Computed values

At the HSE06 (relaxed in HSE06) level, O interstitial in low-density amorphous InGaZnO4 (4.75 g/cm³) (remark: a learned potential made the glass; not checked against measurements, and a related check on crystals missed) shows a site-to-site standard deviation of the 0/-2 thermodynamic transition level of 0.19 eV, a site-to-site standard deviation of the 0/-1 thermodynamic transition level of 0.32 eV, a standard deviation over sites of the (0/-2) transition level above the valence band maximum of 0.24 eV, a standard deviation over sites of the (0/-1) transition level above the valence band maximum of 0.35 eV, a site-to-site standard deviation of the -1/-2 thermodynamic transition level of 0.28 eV and a standard deviation over sites of the (-1/-2) transition level above the valence band maximum of 0.31 eV. According to r2SCAN, hafnia (HfO2) (P21/c) (baddeleyite cell with a < b < c and monoclinic angle 100°, compressed in the [001] direction, free to deform laterally and in shear) has an E_strain at 12% compressive strain of 97.3 meV/atom, an E_strain at 14% compressive strain of 128.4 meV/atom, an E_strain at 16% compressive strain of 163.5 meV/atom, an E_strain at 16.5% compressive strain of 174.2 meV/atom, an E_strain at 17% compressive strain of 185.9 meV/atom and an E_strain at 18% compressive strain of 212.4 meV/atom. According to r²SCAN+rVV10, CF2(ads) on clean Ru(0001) (adsorbed without dissociation, 0.99/nm²) has a shortest bond from adsorbate F to surface Ru of 2.38 angstrom, a shortest bond from adsorbate C to surface Ru of 2.06 angstrom and a maximum adsorption-induced C–F bond length change of 0.127 angstrom. According to ωB97X-D3(BJ), gaseous SiH3I⁻ (doublet, anion of: iodosilane) has a largest angle subtended at Si by H and I of 153 °. According to scalar-relativistic LDA, a neutral C atom interacting with a neutral Au atom in vacuum (zero of energy at infinitely separated atoms, lowest electronic state obtained) (remark: not checked against measurements) has an interaction energy ΔE_int at 0.2 Å of 7465.4 eV, an interaction energy ΔE_int at 0.25 Å of 4603.3 eV, an interaction energy ΔE_int at 0.3 Å of 3013.1 eV, an interaction energy ΔE_int at 0.35 Å of 2032.4 eV, an interaction energy ΔE_int at 0.4 Å of 1412.4 eV and an interaction energy ΔE_int at 0.45 Å of 1011.6 eV. At the HSE06 on r²SCAN geometries level, Si substituting for As at the (111) coherent twin boundary in indium(III) arsenide (InAs) (F-43m) (rotation twin, q = -1) (remark: not checked against measurements) shows a dopant segregation energy at the site closest to the fault plane, taken from the side of the polar fault with the lower dopant energy, negative values meaning segregation is favored of 0.023 eV and a dopant segregation energy at the most favorable site near the fault, taken from the side of the polar fault with the lower dopant energy, negative values meaning segregation is favored of 0.006 eV. According to B3LYP-D4/C-PCM, aqueous GeH3-GeH3 (before reaction begins at the bond denoted by the dash) has a germanium–germanium separation along the bond to the leaving group of 2.433 angstrom. At the ωB97M-V//ωB97X-D3(BJ) level, the gas-phase dissociative ionization e⁻ + 1,4-C6H4F2 → C6H3F2⁺ (SMILES Fc1[c]cc(F)cc1) + H + 2 e⁻ (parent molecule: 1,4-difluorobenzene) shows a thermodynamic energy threshold E_thr at 0 K of 14.04 eV. At the RPBE//r²SCAN+rVV10 level, the reaction F* + H* → HF(g) (recombinative desorption) at the two atoms of one dimer (Si-F and Si-H) on otherwise H-covered Si(001)-2×1 (2.36 nm² cell) (remark: not checked against measurements) shows a reaction energy to the separated products of 2.72 eV, a reaction energy (to the adsorbed products, before desorption) of 2.59 eV and a desorption energy of the gas-phase product of 0.12 eV. At the r²SCAN+rVV10//rev-vdW-DF2 level, loss of one H atom from adsorbed N(CH3)2 to the surface, forming CH3NCH2* and H*, on Al-terminated CuAl2(001) (θ phase) (remark: not checked against measurements) shows a reaction energy at infinite separation of the adsorbed species of -0.14 eV. According to r²SCAN-D4//ωB97X-D3(BJ), the gas-phase dissociative electron attachment e⁻ + CoF2(NH2) → CoF(NH2)⁻ + F (remark: not checked against measurements) has a thermodynamic energy threshold E_thr at 0 K of 2.45 eV. According to r²SCAN+rVV10, one H2 molecule in Si32C16O48H32 model of organosilicate glass (SiCOH) in which one bridge in four is CH2 (site of lowest insertion energy in one supercell, nearest atom of the unperturbed glass 2.55 Å from its center, tightest contact H–H 2.56 Å) (remark: not checked against measurements; the glass is a bond-switching model) has a dissolution energy (referenced to the free gas, negative if favorable) of -0.12 eV and a zero-point correction to the dissolution energy of 0.06 eV.